{"compound": "amorphous In-Ga-Zn-O (In:Ga:Zn = 2:1:2)", "system": "Zn atom (bonded to 4 O; 3.23 Å from the defect) at an O vacancy (charge +2; the missing O was bonded to 2 In and 1 Zn; nearest metals In at 2.3 Å, Zn at 2.6 Å, Zn at 2.8 Å, In at 2.9 Å and Zn at 3.2 Å)", "method": "r2SCAN", "remark": "such values missed their lab check; a learned potential made the glass", "C_Q(⁶⁷Zn) [MHz]": -19.6, "asymmetry parameter η of the electric field gradient tensor": 0.69}
{"compound": "m-HfO₂", "system": "Ti substitutional on Hf complexed with an Al substitutional on Hf, charge 0, spin 1/2, about C1 symmetry, nucleus: Ti with 7 O at 1.89 to 2.31 Å, part of the defect, 2.24 Å from the atom with the most spin", "method": "HSE06", "remark": "transition-metal guests' couplings missed their lab check; a lower, rearranged state exists", "isotropic hyperfine parameter a for ⁴⁷Ti [MHz]": 2.30, "dipolar hyperfine constant T for ⁴⁷Ti (A∥ = a_iso + 2T) [MHz]": -0.11}
{"compound": "Ta(CH₃O)₃(NH₂)₂ + NH₃ → Ta(CH₃O)₂(NH₂)₃ + CH₃OH protolysis transition state in the gas phase", "system": "singlet reaction channel", "method": "ωB97X-D3(BJ)", "distance between the Ta and O atoms of the bond being broken [Å]": 2.28, "Mayer bond index of the breaking Ta···O bond": 0.43, "distance between the H and N atoms of the bond being broken [Å]": 1.37, "Mayer bond index of the breaking H···N bond": 0.38, "distance between the Ta and N atoms of the bond being made [Å]": 2.23, "Ta–N Mayer bond order (forming bond)": 0.67}
{"compound": "CdTe", "system": "Ta substitutional on Cd, spin-polarized, total moment 1 μB at charge state +2 and 2 μB at charge state +1", "method": "r2SCAN", "remark": "such energies were too low in their lab check", "vertical transition energy for radiative electron capture, initial charge state +2 [eV]": 0.66, "vertical photoionization energy for electron emission from charge state +1 [eV]": 1.08, "vertical emission energy for recombination of a valence band hole with the defect in charge state +1 [eV]": 0.09, "vertical photoionization energy for hole emission from charge state +2 [eV]": 0.52}
{"compound": "CH₃OH* dissociation into CH₂OH* + H* on the Ru(0001) surface at an acac coverage of 2.5 nm⁻²", "system": "1.59 nm² cell, acac: acetylacetonate", "method": "harmonic transition-state theory on rev-vdW-DF2", "remark": "this method missed its lab check on clean surfaces' barriers; the barrier may be too high, as the path starts above the reactants' lowest state", "200 °C forward rate constant, log10(k/s⁻¹)": 1.3, "300 °C forward rate constant, log10(k/s⁻¹)": 3.2, "400 °C forward rate constant, log10(k/s⁻¹)": 4.5, "log10 of the reverse rate coefficient in s⁻¹ per surface site at 300 °C, for unit coverages of the reacting species": 1.8, "log10 of the reactive sticking probability at 300 °C, assuming no blocking by the layer": -7.0}
{"compound": "a single Ir adatom at an A step (with a square microfacet) of Os(0001)", "method": "RPBE", "remark": "the same calculation in r2SCAN+rVV10 missed its lab check on barriers", "energy barrier for adatom hops across the upper terrace [eV]": 0.740, "diffusion barrier for hopping along the lower step edge [eV]": 1.352, "downhill hopping barrier across the step, from the upper edge [eV]": 0.612, "additional step-edge barrier for hopping down, taken as descent saddle energy minus terrace saddle energy [eV]": -0.454, "energy barrier for an adatom at the upper step edge to descend by exchange with a step-edge atom [eV]": 1.035, "Schwoebel barrier for exchange at the step edge (descent saddle less terrace saddle) [eV]": -0.031}
{"compound": "gallium zinc oxide (amorphous, 1 Ga per 5 Zn)", "system": "Zn atom (bonded to 4 O at 1.96 to 2.02 Å), no defects, quench #6", "method": "r2SCAN", "remark": "such values missed their lab check; a learned potential made the glass", "C_Q(⁶⁷Zn) [MHz]": -13.2, "asymmetry parameter η of the electric field gradient tensor": 0.84}
{"compound": "initially bare InP(110), after adsorbing 10.9 Br per nm²", "system": "removal of one surface atom as InBr2(g), 1.47 nm² cell", "method": "HSE06//r2SCAN+rVV10", "remark": "not checked against measurements; a rebuilt layer, which a real surface needn't reach; an upper bound", "E_rem, lowest value among the sites found, any ligands sourced from the surface [eV]": 2.30}